Calculated properties

Compound  Case  Method  Remark  Magnitude of the vacuum-level step across the film [eV]
m-ZrO₂ (011) slab in vacuum (P21/c, 8 cation layers)  H₂O uptake: 3 per 38 Å² per face  LDA on r2SCAN+rVV10 geometries  not checked against measurements; sensitive to the arrangement of H  0.00
m-Hf₀.₅Zr₀.₅O₂ (001) slab in vacuum (P21/c, 6 cation layers)  alternating planes of hafnium and zirconium, uptake of 2 H₂O per 27 Å² cell on each face  LDA on r2SCAN+rVV10 geometries  not checked against measurements; sensitive to the arrangement of H  0.23